| Compound | Symmetry | Case | Theory | Remark | Result |
|---|---|---|---|---|---|
| Sc2Co2MnFeGe4 | C222 | - | hybrid DFT (HSE06) | not the ground state | density of states within about 0.2 eV of the Fermi level 0.276 states/eV per atom; spin polarisation near the Fermi level -36.43 %; largest spin moment on one atom 3.935 μB |
| WZrSiGe | Pmm2 | - | DFT (LDA) | - | density of states within about 0.2 eV of the Fermi level 0.438 states/eV per atom |
| Hf2Nb2CN3 | Pmmm | - | DFT (r2SCAN) | - | density of states within about 0.2 eV of the Fermi level 0.364 states/eV per atom; shear modulus (Hill average) 175.2 GPa; Young's modulus (Hill average) 437.6 GPa; Poisson's ratio (Hill average) 0.249; longitudinal speed of sound in a polycrystal 6.917 km/s; transverse speed of sound in a polycrystal 3.999 km/s |
| Ba2Al3Ag | R-3m | - | N12 | - | density of states within about 0.2 eV of the Fermi level 0.550 states/eV per atom |
| PdAgO2 | Pmmm | (001) in-plane biaxial strain of +1% | rev-vdW-DF2 | - | density of states within about 0.2 eV of the Fermi level 0.425 states/eV per atom; mean Fermi velocity 3.269 10⁵ m/s; energy relative to the unstrained cell 0.982 meV/atom; mean in-plane stress, positive in tension 1.383 GPa |
| LaPt2CuSi2 | P-3m1 | using the LaPt2PdSi2 cell parameters | DFT (r2SCAN) | - | density of states within about 0.2 eV of the Fermi level 0.486 states/eV per atom; Drude plasma energy (mean over directions) 5.487 eV; Drude plasma energy (in the basal plane) 6.293 eV; Drude plasma energy (along c) 3.338 eV; resistivity times mean free path, ρλ (mean over directions) 11.39 10⁻¹⁶ Ω m²; resistivity times mean free path, ρλ (in the basal plane) 9.233 10⁻¹⁶ Ω m² |
| WTiCN | R3m | at 7.5 GPa | optB88-vdW | - | density of states within about 0.2 eV of the Fermi level 0.347 states/eV per atom; mean Fermi velocity 6.090 10⁵ m/s |
| BaAuGe3 | I4mm | using the BaIrGe3 cell parameters | WC | - | density of states within about 0.2 eV of the Fermi level 0.225 states/eV per atom |